Calculated properties

[r²SCAN-L] palladium silicide Pd₂Si (No. 157), Sn on the Pd site (SnPd) (4-fold site), substituted fraction x = 1/18 (remark: doubtful: it includes the strain energy of another functional's geometry): substitution energy = 3.1 eV
[DFT-HSE06] platinum nickel germanide Pt₅NiGe₄ (No. 38), (010)-oriented surface, film thickness 3.5 Å: computed band gap = 0.4 eV
[vdW-DF-C09] rhenium gallium silicide ReGaSi (No. 129), Al on the Ga site (AlGa), substituted fraction x = 1/16: computed gap between filled and empty levels = 0.174 eV
[DFT-r2SCAN] IrBiO4 (P-1, triclinic), neutral Ir-on-Bi antisite defect, 36-atom host supercell: mean outward shift of the defect site's first shell of neighbours = -0.045 Å, largest shift of a host atom = 0.286 Å
[vdW-DF] stannite Cu₂ZnSiTe₄ (No. 121), Na on the Cu site (NaCu), substituted fraction x = 1/10 (remark: doubtful: it includes the strain energy of another functional's geometry): substitution energy = -1.3 eV
[DFT (LDA)] beryllium zinc tin arsenide BeZnSn₂As₄ (No. 82) (remark: doubtful: the gap is so narrow that the bands may be inverted): hole mass (harmonic mean over directions) = 0.058 m_e
[PET-OMat-S (machine-learned potential)] yttrium silver aluminum germanide Y₃AgAl₃Ge₂ (No. 189): bulk modulus = 79 GPa
[rVV10] BiSF (No. 62), free-standing 2D crystal, 1L: mean electron effective mass = 0.33 m_e
[DFT-r2SCAN] YAlSn₂ intermetallic (No. 123), neutral vacant Sn site (VSn), 32 atoms per supercell: mean outward shift of the defect site's first shell of neighbours = -0.043 Å, largest shift of a host atom = 0.177 Å
[HSEsol] Sc₂O₂ClBr, Te on the Br site (TeBr) in a sheet, substituted fraction x = 1/4 (remark: doubtful): electron affinity = 5.8 eV
[r²SCAN+D3(BJ)] titanium vanadium oxide Ti₃VO₈ (No. 10), N on the O site (N_O) (site 4 of 4), substituted fraction x = 1/32: net spin moment of the cell = 3 μB, largest spin moment on one atom = 0.852 μB
[DFT-r2SCAN] TaNb4Mo5 (P4/mmm), neutral Ta-on-Mo antisite (site 3 of 3), 40-atom cell: mean outward shift of the defect site's first shell of neighbours = 0.028 Å, largest shift of a host atom = 0.029 Å